Computed values

| crystal | symmetry | system | method | remark | result |
|---|---|---|---|---|---|
| K4LiAg3Ti2S8 | P1 | - | DFT-PBEsol | doubtful: the gap is so narrow that the bands may be inverted | hole effective mass (harmonic mean over directions) 1.069 m_e |
| CoPt5 | Cmmm | (100) slab, 7.7 Å slab | DFT-PBEsol | - | electronic density of states near the Fermi level (within about 0.2 eV) 1.467 states/eV per atom; near-EF spin polarization -30.89 %; maximum local spin moment 2.138 Bohr magnetons |
| Ba4SSe3 | R-3m | (11-20) slab, 9.2 Å slab | DFT-r2SCAN | - | surface energy γ 0.66 J/m2 |
| Ti4InSnC2 | P-6m2 | - | r2SCAN+SOC | - | electronic density of states near the Fermi level (within about 0.2 eV) 0.364 states/eV per atom |
| Co2Ge3 | C2/c | (010) slab, 9.9 Å slab | DFT (LDA) | - | work function 4.60 eV |
| GaAlCl4 | P21/c | Se substituting for Cl (site 2 of 4), 1 in 16 | r2SCAN+rVV10 | - | total magnetization of the cell 1 Bohr magnetons; maximum local spin moment 0.285 Bohr magnetons |
| MgHg4STe4 | Imm2 | V_S^0 center, 50 atoms per supercell, pure elements as reference | DFT (LDA) | doubtful: it includes the strain energy of another functional's geometry | energy of formation 2.22 eV |
| TiWCu | - | (100) film, about 8 Å thick (on the ordered crystal's own axes), with Ni for the outermost Cu | DFT-r2SCAN | - | electronic density of states near the Fermi level (within about 0.2 eV) 0.796 states/eV per atom |
| La2FeGaC | P4/mmm | - | DFT-PBEsol | - | bulk elastic modulus 92 GPa |
| HfGe2 | P6222 | (0001) surface, 21.0 Å film | DFT (LDA) | - | work function 4.03 eV |
| Sc3PtNi2 | P4/mmm | (110) slab, 9.0 Å slab | DFT-HSE06 | doubtful: it includes the strain energy of another functional's geometry | surface energy γ 1.26 J/m2 |
| CaAg6Ga4 | P-6m2 | Zn_Ga center (10-fold site), 25% Zn substitution | PBEsol+D3(BJ) | - | electronic density of states near the Fermi level (within about 0.4 eV) 0.356 states/eV per atom |
| Y2ScInN4 | Pmm2 | Ti substituting for In, 1 in 4 | DFT-HSE06 | doubtful: the k-mesh, or the interpolation on it, may be too coarse | calculated max. energy gap near EF 1.482 eV; total magnetization of the cell 0.000 Bohr magnetons; maximum local spin moment 0.000 Bohr magnetons |
| IrCo3Ni | R3m | - | MACE-MPA-0 (machine-learned potential) | - | lowest q = 0 optical phonon frequency ν_opt (minus sign if imaginary) 69.60 cm-1 |
| Pt2Pd5 | C2/m | V_Pd^0 center (next to 9 Pd and 3 Pt), 28-atom supercell, Pd-rich conditions | N12 | doubtful: it includes the strain energy of another functional's geometry | energy of formation 1.59 eV |
| Mn2Pt9Sn | P4/mmm | manganese-site vanadium, 1/4 substitution | DFT-PBEsol | - | ΔE_sub -0.87 eV |